compound & case & method & remark & N$_s$↑ − N$_s$↓ in the atom's PAW sphere [electrons] & on-site p spin magnetisation within the PAW radius [electrons] & n$_d$↑ − n$_d$↓ in the atom's PAW sphere [electrons] \\
\hline
amorphous InGaZnO4 (cooled at 3 K/ps) & Ga atom (neighbours O at 1.89, 1.90, 1.96 and 2.30 Å; nearest metal Zn at 2.78 Å; 1.51 Å from the defect) with the most spin in its sphere at an O vacancy (charge +1; the missing O was bonded to 1 Ga and 2 Zn; nearest metals Ga at 1.5 Å, Zn at 2.0 Å, Zn at 2.0 Å, Ga at 2.9 Å and Ga at 3.0 Å) & LAK on r2SCAN geometries & a learned potential made the glass; this form is never the stable one in HSE06 & 0.104 & 0.097 & 0.006 \\